According to TASK, LiBF4 (lithium fluoroborate) in C2221 has a calculated smallest vertical gap minus fundamental gap at the TASK level of 0.00 eV.
According to TASK, CsAg5Te3 in P42/mnm has a calculated smallest vertical gap minus fundamental gap at the TASK level of 0.00 eV.
According to TASK, Na2ZnCl4 in Fd-3m has a calculated smallest vertical gap minus fundamental gap at the TASK level of 0.00 eV.
According to TASK, matlockite-type SrClF in P4/nmm has a calculated smallest vertical gap minus fundamental gap at the TASK level of 0.00 eV.